First-principles data

Compound; Symmetry; Case; Theory; Remark; Substitution energy [eV]
AgY₂Mg; Fm3̄m; Ag-site Au, 1 in every 8 substituted; rVV10; -; -1.06
Ti2IrNiCu2Al2; P-4m2; Cd substituting for Cu (site 1 of 2), 1 in 8; rev-vdW-DF2; doubtful: it includes the strain energy of another functional's geometry; 1.42
Zr2TiVN4; R3m; Fe substituting for V, 1 in 4; GGA-PBEsol; doubtful: the cells may differ in a second way, such as a distortion that only some of them made, so their differences needn't come from the stated change; 2.40
InSb-IV; Cmcm; In-site Zr (site 2 of 2), 1 in every 12 substituted; HSE; doubtful: it includes the strain energy of another functional's geometry; -0.73
ordered Ge₀.₂₅Si₀.₇₅; P4̄m2; Si-site P (site 3 of 4), 1 in every 24 substituted; PET-OMat-S (machine-learned potential); -; 0.10
In₂Ag₂MgBa; C2/m; Ba-site Rb, 1 in every 4 substituted; r²SCAN; -; 1.23
In5GaP4As2; P-4m2; Mg substituting for In (next to 2 As and 2 P), 1 in 10; PET-OMat-S (machine-learned potential); -; -0.06
D011 Al₃Ni; -; Ni-site Sn, 1 in every 8 substituted; HSE; doubtful; 3.79
TiMoC; R3m; Ta substituting for Mo (site 2 of 2), 1 in 8; GGA-PBEsol; -; -0.30
Sc₃Ge₂; R3̄; Sc-site Ta (13-fold site), 1 in every 18 substituted; GGA-PBEsol; -; 1.14
IrB; P6̄m2; B-site C, 1 in every 18 substituted; PET-OMat-S (machine-learned potential); -; 2.64
Pd₅Se₂; P1̄; Se-site S, 1 in every 8 substituted; optB88-vdW; doubtful: it includes the strain energy of another functional's geometry; -0.29
Hf₃STe₅; P3m1; Te-site As (site 5 of 5), 1 in every 20 substituted; PET-OMat-S (machine-learned potential); doubtful: it includes the strain energy of another functional's geometry; 0.99
Ti₂MgC; R3̄m; C-site Si, 1 in every 7 substituted; BLYP; doubtful: it includes the strain energy of another functional's geometry; 2.79
Al₇N₄P₃; Cm; P-site O (site 3 of 3), 1 in every 6 substituted; r2SCAN+D4; -; -3.35
In5Al3As8; R3m; N substituting for As (site 3 of 8), 1 in 24; r2SCAN+D3(BJ); doubtful: it includes the strain energy of another functional's geometry; 1.23
V₂SiO₅; I4₁/amd; vanadium-site Zr, 1 in every 8 substituted; GGA-PBEsol; -; -2.29
IrTaSi; Pnma; Si-site Al, 1 in every 8 substituted; SevenNet-l3i5 (machine-learned potential); -; 0.42
PdZrSi; Pnma; Zr-site Y, 1 in every 8 substituted; PET-OMat-S (machine-learned potential); -; 0.22
Mo2Ga2C; P63/mmc; Al substituting for Mo, 1 in 16; r2SCAN+D3(BJ)-ATM; doubtful; 0.87
tetragonal CdCu₂GeSe₄; -; Cu-site In, 1 in every 8 substituted; GGA-PBEsol; -; 0.75
IrBaP; P2₁3; P-site B, 1 in every 8 substituted; PET-OMat-S (machine-learned potential); -; 2.36
CdCu₂SiS₄; Pmn2₁; Cu-site As, 1 in every 8 substituted; HSE; doubtful: it includes the strain energy of another functional's geometry; 3.00
InMg₂PN₄; Pmn2₁; In-site Hg, 1 in every 8 substituted; r²SCAN; -; 3.38
Al₃Ni₄Hf; P4/mmm; Al-site Cd (site 3 of 3), 1 in every 12 substituted; r²SCAN; -; 1.51
Ca₄PBr₅; C2/m; P-site Sb, 1 in every 4 substituted; BEEF-vdW; doubtful: it includes the strain energy of another functional's geometry; 1.00
AgPdZr; P4/nmm; Zr-site W, 1 in every 8 substituted; SOGGA; doubtful; 1.22
SrGaSiH; P3m1; Al substituting for Ga, 1 in 9; DFT-LDA; doubtful: it includes the strain energy of another functional's geometry; -0.08
Pt3Al; P4/mbm; Lu substituting for Pt (site 2 of 3), 1 in 24; r2SCAN+D3(BJ); -; -1.90
D019 Mn3Ga; P63/mmc; V substituting for Ga, 1 in 6; MACE-MPA-0 (machine-learned potential); not the ground state; 0.31
SnGe₉Si₂; P4̄m2; Sn-site Sb, 1 in every 4 substituted; GGA-PBEsol; doubtful; 0.44
B2 AlPd; Pm3̄m; Al-site Cu, 1 in every 16 substituted; r2SCAN+rVV10; doubtful; 0.83